DFT results

Formula	Space group	System	Functional	Remark	Result
SmPtCu4	F-43m	-	r2SCAN	4f moments left out	magnetic moment per atom 0.0 μB/atom
AsTeI	P21/m	-	r²SCAN+D4	-	formation energy from the elements -0.1 eV atom⁻¹
Th2O2TeS	P4mm, no. 99	no spin	r2SCAN	-	calculated VBM–CBM gap 1.0 eV
SrCa4O5	R-3m, no. 166	permittivity: HSE06	an optimally tuned hybrid (PBE-based, from HSE06's permittivity)	-	tuned short-range Hartree–Fock exchange fraction 27.4 %; spread of the Wannier function used for tuning 1.27 Å²
LiReAl	P4/nmm, no. 129	-	r2SCAN	-	formation energy from the elements -0.2 eV atom⁻¹
Sn2TeO7	C2221, no. 20	-	HSE06	-	calculated smallest direct gap 2.64 eV
Na2ZrF6	P-1, no. 2	-	r2SCAN	-	magnetic moment per atom 0.0 μB/atom
1L-MoS2 after addition of 1 C and removal of 2 S (structure no. 015127)	-	-	PBEsol	-	energy relative to the starting structure -1.07 eV